Simulation summary

Calculations on interstitial P in AlSb (F-43m) with r2SCAN+rVV10 with HSE06 band edges (remark: a lower state may be missing; a charge may not be stable) yield a no-phonon line energy for electron trapping by the defect in charge state 0 of 1.02 eV, a dFC (electron capture, initial charge state 0) of 0.19 eV, an average phonon energy for electron capture in charge state 0 of 31 meV, a lower bound to the Huang-Rhys S factor for electron capture at a centre in charge state 0 of 6.1, a classical barrier for electron capture by multiphonon emission at a center of charge 0 of 0.91 eV and a PL FWHM (300 K, electron capture, initial charge 0) of 0.25 eV. Calculations on pseudomorphic titanium on iridium (110) with PBEsol (remark: the same calculation in r2SCAN+rVV10 missed its lab check on wetting) yield a wetting energy per atom for monolayer 1 (relative to unstrained bulk metal, negative if wetting is favorable) of -1.92 eV, an incremental formation energy per atom of layer 2 vs. unstrained bulk metal of 0.30 eV, an incremental formation energy per atom of layer 3 vs. unstrained bulk metal of -0.08 eV, an energy per unit area to cover the bare substrate with one monolayer taken from the bulk metal of -2.96 J m⁻², a −E_ads per atom for the first monolayer, relative to free atoms (positive = bound) of 7.74 eV and a ΔE_bury per atom (first ML beneath one substrate layer) of -0.21 eV. With ωB97M-V/SMD//B3LYP-D4, we obtain for the second transition state in the aqueous oxidation of the Si-Si bond of Si(OSiH3)(SiH3)2-SiH3 (a cluster model of silicon under its native oxide) by peracetic acid (3 further explicit waters, etchant at 1 mol/L, multistep oxidation; at this point: Si-O forms, Si-Si breaks, O-O breaks and H transfer) a Si–Si(leaving group) Wiberg bond index of 0.78, an intrinsic atomic orbital partial charge on the central silicon atom of 0.72 e and a leaving Si atom charge (IAO) of 0.33 e. With LAK on r2SCAN geometries, we obtain for an O atom (bonded to 2 Ga; to 1 In and 3 Ga without the defect; 2.39 Å from the defect) at an O vacancy (charge 0; the missing O was bonded to 2 In and 2 Ga; nearest metals Ga at 1.7 Å, In at 1.8 Å, In at 2.4 Å, Ga at 2.5 Å and In at 3.3 Å) in InGaZnO₄ (amorphous, low density, 5.53 g/cm³) (remark: such values missed their lab check; a learned potential made the glass) a ¹⁷O quadrupole coupling C_Q (eQV_zz/h) of 3.73 MHz. With r2SCAN-D4//ωB97X-D3(BJ), we obtain for gaseous MgH2 (name: magnesium dihydride) (remark: not checked against measurements) a vertical ionization potential of 9.45 eV and an adiabatic ionisation energy (cation relaxes to weakly associated fragments) of 7.29 eV. With r2SCAN+rVV10//rev-vdW-DF2, we obtain for the reaction Ru(tmm)(CO)3* → Ru(tmm)(CO)2* + CO* on Ru(0001) (tmm: trimethylenemethane) (remark: this method puts whole depositions too far uphill) a reaction energy at infinite separation of the adsorbed species of -0.80 eV. With r2SCAN+rVV10, we obtain for antiparallel bilayer HfSe₂ with AbC AcB stacking (at -4% biaxial strain, sites lettered from the bottom, anions in capitals) (remark: not checked against measurements) a vertical distance between the nearest atomic planes of adjacent layers of 3.186 Å, an electrostatic potential difference (vacuum above minus vacuum below) of 82.4 mV, an ω_shear (rigid layers) of 11.6 1/cm, a wavenumber of the rigid-layer breathing mode of 26.9 1/cm, a V_top − V_bottom (mean electrostatic potential at each layer's atoms) of 70.8 mV and an areal density of electrons transferred from the bottom to the top layer of -1.98 ×10¹² cm⁻². With LC-ωPBE-D3(BJ)/SMD//B3LYP-D4, we obtain for the aqueous cleavage of the Si-O bond of SiF3-OSi(CH3)3 (a cluster model of a silylated oxide or low-k film) by water (3 further explicit waters, in pure water, associative path) (remark: this method missed its lab check) a free energy of the pre-reaction complex with respect to the isolated reactants at 25 °C of 26.0 kJ/mol, a Gibbs energy of the first transition state relative to the separated reactants (2 Si-O bonds form, 25 °C) of 69.9 kJ/mol, a Gibbs free energy at 25 °C of adduct intermediate Int1 referenced to the infinitely separated reactants of 27.9 kJ/mol, a Gibbs free energy of TS2 (Si–O bond cleavage with H transfer) relative to the separated reactants at 25 °C of 44.1 kJ/mol, a relative Gibbs energy of the adduct INT2 (25 °C, separated reactants as zero) of 25.1 kJ/mol and a G(TS3, H transfer) − G(isolated reactants) at 25 °C of 26.6 kJ/mol. With PBEsol ΔSCF on r2SCAN+rVV10 geometries, we obtain for a Si atom (in C6H15O3Si; bonded to 3 O, and to W of the surface) of reacted Si(OEt)4 (split into C6H15O3Si (on W) and C2H5O (on W)) on uncovered (110) face of tungsten (coverage 0.88 per nm²) (remark: not checked against measurements; other products may be lower) a core-level Si 2p3/2 binding-energy shift (relative to Si bonded to 4 O in gaseous Si(OEt)4, after adding the adsorbate-free surface's work function) of -1.38 eV. Calculations on P(OEt)3 adsorbed on α-cristobalite SiO2(101) with 4.9 single silanols per nm² (coverage 0.61 per nm², intact) with rev-vdW-DF2//r2SCAN+rVV10 (remark: the same calculation in r2SCAN+rVV10 missed its lab check) yield an electronic adsorption energy ΔE_ads, exothermic negative of -0.96 eV. Calculations on randomly placed Nb vacancies in NbSi2 (P6222) (3.2 per 100 lattice sites, or 10% of the Nb sites, atoms at rest, averaged over directions) with PBEsol + Kubo-Greenwood (remark: not checked against measurements) yield a residual (zero-temperature) resistivity of 173 μΩ·cm and a residual resistivity per unit defect concentration of 54 μΩ cm per % of sites. With rev-vdW-DF2, we obtain for P in place of one Mo atom 2.1 Å below the Mo(110) surface (remark: this method missed its lab check on pure metals) a ΔE_sub (P from PH₃(g) − 3/2 H₂(g), Mo to Mo(s)) of -0.17 eV and a solute segregation energy (zero at the corresponding site 4.4 Å deep, negative where this site is more stable) of 0.12 eV. With r2SCAN ΔSCF on r2SCAN+rVV10 geometries, we obtain for a surface Al atom (bonded to 3 N, and to C of the adsorbate; 0.1 Å above the adsorbate-free surface's top heavy atom) beside intact adsorbed C2H4 on bare AlN(10-10) (coverage 1.08 per nm²) (remark: its lab check passed, but had no case like this; its calibration, in a metal, may not carry over) an EB(Al 2p3/2) (adsorbate-free surface E_vac = 0, calibrated to one experimental line) of 77.60 eV. With HSE06 ΔSCF on r2SCAN geometries, we obtain for a Zn atom (with a share of the trapped electrons; neighbours O at 1.90, 1.94 and 2.19 Å; nearest metal In at 2.72 Å; 1.76 Å from the defect) at an O vacancy holding one H (charge -1; as H on metal; the missing O was bonded to 3 In and 1 Zn; nearest metals Zn at 1.8 Å, In at 1.8 Å, In at 2.2 Å, Zn at 2.9 Å and In at 3.2 Å) in a-InZnO (In:Zn = 2:1) (remark: not checked against measurements; a learned potential made the glass; it may ionize in a larger cell; metals trap two of the electrons, and in HSE06 such forms are almost never as stable as charge +1; without the cell's charged background, about 0.2 eV higher per unit of positive charge) a Zn 2p XPS binding energy shift vs. the mean over Zn atoms in the defect-free film of -0.04 eV. Calculations on H₂S on unpassivated amorphous Al₂O₃ (coverage 0.90 per nm², intact) with ωB97M-V//r2SCAN+rVV10 (remark: not checked against measurements; one small patch, and a learned potential made the glass; at best metastable, as a reacted form is lower in r2SCAN+rVV10) yield an electronic adsorption energy ΔE_ads, exothermic negative of -0.80 eV. With PBEsol, we obtain for HfO₂ in the polar orthorhombic Pca2_1 structure with La replacing 6.25% and Sc replacing 6.25% of the cations, charge-balanced by vacancies on 3.12% of the O sites (stress-free, one quasi-random Hf28La2Sc2O62 cell, uniform polarization reversal through the tetragonal structure) (remark: the same calculation in r2SCAN+rVV10 missed its lab check; the tetragonal structure is no minimum here, so the path may pass by others; real films switch at far lower fields) an intrinsic coercive field for forward switching, from the steepest slope of the energy path of 12.4 MV/cm and an ideal coercive field from the steepest point of the switching energy profile, backward of 9.4 MV/cm.